First-principles data

Within ωB97X-D3(BJ), the transition state for the gas-phase addition reaction OsO₄ + HBr → OsO₃(OH)Br (on the singlet potential energy surface) is found to have a breaking H–Br bond length of 1.73 Å, a Mayer bond index of the breaking H···Br bond of 0.49, a forming Os–Br bond length of 2.94 Å, a MBO of the forming Os–Br bond of 0.43, a forming H–O bond length of 1.18 Å and a MBO of the forming H–O bond of 0.48.